| formula | case | method | remark | result |
|---|---|---|---|---|
| reaction Cu(CH3N(CH3)CH2C(CH3)O)(dmap)* → Cu(dmap)* + CH3N(CH3)CH2C(CH3)O* on Al/Cu-terminated θ-CuAl2(101) | dmap: 1-dimethylamino-2-propoxide | harmonic transition-state theory on r²SCAN+rVV10//rev-vdW-DF2 | the same calculation in rev-vdW-DF2 missed its lab check on barriers | log10 kb (s⁻¹ per site, unit coverages) at 300 °C -4.8 |
| dimer-reconstructed Si(100)-(2×1) surface with each dimer atom capped by one Cl | etch step Cl(g) → Cl (on its neighbour Si), with none of the surface's bonds parted (the first reaction of Cl• near the C-Si back bond of (*Si)2(*SiCl)CCl; C in place of the reacting Si atom), 1.18 nm² cell | r²SCAN+rVV10 | its electronic state is in doubt; the etchant has already bound at the start; the saddle may be that of another motion; without the halogen atom's spin-orbit coupling | zero-point correction to the apparent activation barrier, measured from the separated reactants 0.00 eV |